3C-carborundum [F-43m], complex formed by antisite carbon on the silicon sublattice and a silicon monovacancy, 3C polytype, charge -1, spin 3/2, about Cs symmetry, nucleus: C with 3 Si at 1.83 Å, 3.38 Å from the atom with the most spin, mean of 2 alike by hybrid DFT (HSE06) -> isotropic ¹³C hyperfine coupling constant 47.5 MHz, dipolar part of the ¹³C hyperfine interaction, (A∥ − A_iso)/2 16.5 MHz, net unpaired spin inside the atomic Voronoi polyhedron 0.571 electrons, Ns↑ − Ns↓ in the atom's PAW sphere 0.029 electrons, p contribution to the site's PAW-sphere spin magnetisation 0.286 electrons
cubic C (carbon) [Fd-3m], zirconium substitutional, charge +1, spin 1/2, about Cs symmetry, nucleus: C with 3 C at 1.46 to 1.53 Å and 1 Zr at 1.90 Å, with the most spin, mean of 2 alike by hybrid DFT (HSE06) -> isotropic ¹³C hyperfine coupling constant 36.5 MHz, dipolar part of the ¹³C hyperfine interaction, (A∥ − A_iso)/2 32.6 MHz, net unpaired spin inside the atomic Voronoi polyhedron 0.254 electrons, Ns↑ − Ns↓ in the atom's PAW sphere 0.011 electrons, p contribution to the site's PAW-sphere spin magnetisation 0.172 electrons